Relaxed structures from a DFT study of the reaction H2O2* → 2 OH* on Rh(111) precovered with 3.0 CH2CHCH2 per nm²

They can include metastable forms and reference structures, such as a clean host or a free molecule. Learned potentials proposed many of the starting structures, and made any amorphous part.

A slab (C9H15Rh64), relaxed in rev-vdW-DF2 with the first 32 atoms held:
88
Lattice="10.7803 0 0 -5.3901 9.336 0 0 0 22.5" pbc="T T F"
Rh 0 1.556 6
Rh 2.695 1.556 6
Rh 5.39 1.556 6
Rh 8.085 1.556 6
Rh -1.347 3.89 6
Rh 1.347 3.89 6
Rh 4.043 3.89 6
Rh 6.738 3.89 6
Rh -2.695 6.224 6
Rh 0 6.224 6
Rh 2.695 6.224 6
Rh 5.39 6.224 6
Rh -4.043 8.558 6
Rh -1.348 8.558 6
Rh 1.348 8.558 6
Rh 4.043 8.558 6
Rh 1.347 0.778 8.2
Rh 4.043 0.778 8.2
Rh 6.738 0.778 8.2
Rh 9.433 0.778 8.2
Rh 0 3.112 8.2
Rh 2.695 3.112 8.2
Rh 5.39 3.112 8.2
Rh 8.085 3.112 8.2
Rh -1.347 5.446 8.2
Rh 1.347 5.446 8.2
Rh 4.043 5.446 8.2
Rh 6.738 5.446 8.2
Rh -2.695 7.78 8.2
Rh 0 7.78 8.2
Rh 2.695 7.78 8.2
Rh 5.39 7.78 8.2
Rh 6.728 7.007 10.345
Rh 2.681 0.018 10.373
Rh 5.399 0.003 10.356
Rh 8.088 0.01 10.398
Rh 10.757 -0.001 10.376
Rh 1.34 2.34 10.386
Rh 4.028 2.34 10.36
Rh 6.737 2.343 10.387
Rh 9.424 2.333 10.359
Rh 0.01 4.654 10.393
Rh 2.685 4.675 10.399
Rh 5.383 4.657 10.382
Rh 8.077 4.66 10.37
Rh -1.345 6.998 10.358
Rh 1.359 7.001 10.367
Rh 4.026 7.007 10.386
Rh -0.035 1.546 12.498
Rh 5.352 1.543 12.505
Rh -1.358 3.916 12.503
Rh 4.039 3.898 12.504
Rh -0.02 6.246 12.523
Rh 5.412 6.226 12.498
Rh -2.698 6.254 12.508
Rh -4.035 8.556 12.506
Rh -1.356 8.558 12.521
Rh 1.306 8.579 12.51
Rh 2.679 1.543 12.626
Rh 8.055 1.583 12.633
Rh 2.691 6.241 12.62
Rh 1.316 3.881 12.735
Rh 6.715 3.919 12.72
Rh 4.054 8.556 12.723
C 2.481 1.818 14.704
C 7.8 1.992 14.694
C 2.151 3.237 14.743
C 7.569 3.433 14.713
C 2.955 6.59 14.688
C 3.275 8.013 14.734
C 0.823 3.746 14.811
C 6.282 4.035 14.811
C 4.6 8.526 14.8
H -2.34 4.077 14.899
H 1.683 1.145 15.047
H 6.938 1.401 15.04
H 0.015 3.03 15.007
H 2.972 3.927 14.97
H 3.775 5.939 15.026
H 5.423 7.831 14.999
H 2.447 8.691 14.967
H 3.457 1.556 15.134
H 5.43 3.399 15.08
H 10.157 0.199 15.183
H 8.736 1.683 15.175
H 0.646 4.742 15.223
H 6.212 5.07 15.157
H 1.996 6.337 15.155
